According to r2SCAN meta-GGA, GaInO2(011) in Pbca has an ionization energy of 4.48 eV.